First-principles data

PtAl2 (Fm-3m), interstitial C, C takes a site of Pt and pushes that atom out, under 1 bar each of CH4 and H2, if no compound forms by r2SCAN+rVV10 on rescaled r2SCAN geometries (remark: not checked against measurements; the lowest interstitial has a host atom off its site, which may take a high barrier to reach; in the undisturbed crystal it would dissolve less, bind to vacancies more strongly and perhaps move faster) => log₁₀ solubility of C (C/host atomic ratio) at 100 °C -33.4, log₁₀ solubility of C (C/host atomic ratio) at 400 °C -15.5, log₁₀ solubility of C (C/host atomic ratio) at 800 °C -6.9
W (Pm-3n), interstitial C, under 1 bar each of CH4 and H2, if no compound forms by PBEsol on rescaled r2SCAN geometries (remark: the same calculation in r2SCAN missed its lab check on heats of solution) => log₁₀ solubility of C (C/host atomic ratio) at 100 °C -30.8, log₁₀ solubility of C (C/host atomic ratio) at 400 °C -14.5, log₁₀ solubility of C (C/host atomic ratio) at 800 °C -6.7
IrO₂ (P4₂/mnm, no. 136), C in an interstitial position (Cᵢ), C_O plus the kicked-out O atom, p_CH₄ = p_H₂ = 1 bar, competing compounds not considered by DFT-r2SCAN (remark: not checked against measurements) => log₁₀ solubility of C (C/host atomic ratio) at 100 °C -61.2, log₁₀ solubility of C (C/host atomic ratio) at 400 °C -31.5, log₁₀ solubility of C (C/host atomic ratio) at 800 °C -17.5
Ta4N3 (I4/mmm), interstitial C, under 1 bar each of CH4 and H2, if no compound forms by PBEsol on rescaled r2SCAN geometries (remark: not checked against measurements; beyond the dilute limit, so only a formal value) => log₁₀ solubility of C (C/host atomic ratio) at 100 °C -1.4, log₁₀ solubility of C (C/host atomic ratio) at 400 °C 1.1, log₁₀ solubility of C (C/host atomic ratio) at 800 °C 2.5